Calculated properties

cubic CoSi$_{2}$ (cobalt disilicide) (Fm$\bar{3}$m), off-center F on Co's site
functional: DFT (PBEsol)
remark: not checked against measurements
E$_{f}$ − E$_{f}$,min for F sites, Co-rich limit bounded by zero native defect formation energy: 0.18 eV

monoclinic intermetallic CuAl (C2/m), interstitial F atom complexed with a Cu monovacancy, vacant Cu 4i site, closest neighbor Al (2.38 Å), cell angle β = 125°
functional: DFT (PBEsol)
remark: not checked against measurements; a lower pair with a displaced host atom isn't counted
E$_{f}$ − E$_{f}$,min for F sites, Cu-rich limit bounded by zero native defect formation energy: 0.00 eV
E$_{f}$ − E$_{f}$,min for F sites, Al-rich limit bounded by zero native defect formation energy: 0.00 eV
formation energy relative to the most stable F site, at the midpoint of the chemical potential range: 0.00 eV